Simulation summary

gallium nitride, Mn_{Ga}-Ge_{Ga}, charge +1, spin 2, about C1 symmetry, nucleus: Ga with 4 N at 1.93 to 1.98 Å, 3.18 Å from the atom with the most spin; HSE06 (remark: the isotropic part lacks core polarization); smallest-magnitude principal value of the ⁶⁹Ga hyperfine tensor: 16.2 MHz; middle principal value of A(⁶⁹Ga) by magnitude: 16.3 MHz; principal value of A(⁶⁹Ga) with the greatest magnitude: 19.0 MHz